First-principles data

When CH₃C(CH₂)C(CH₂)(CH₃)O on the (10-11) surface of ruthenium is calculated with rev-vdW-DF2, the shortest adsorbate-to-substrate C–Ru bond distance is 2.13 angstrom, the shortest adsorbate-to-substrate H–Ru bond distance is 1.99 angstrom, the shortest adsorbate-to-substrate O–Ru bond distance is 2.00 angstrom, the longest C-C bond length in the adsorbate is 1.56 angstrom, the carbon–hydrogen bond length in the adsorbate is 1.15 angstrom and the carbon–oxygen bond length in the adsorbate is 1.45 angstrom.